First-principles data

NiGeSe (P2_13) / PBE / volumetric mass density: 6.99 g/cm^3 / E_compound − E_competing phases: 10 meV per atom / cohesion energy: 3.99 eV per atom / electronic DOS g(E_F): 0.19 per eV per atom